crystal; space group; case; method; IP [eV]
wurtzite indium nitride; P6₃mc, no. 186; (112̄0) surface plane, 7.1 Å film; DFT (PBE); 5.34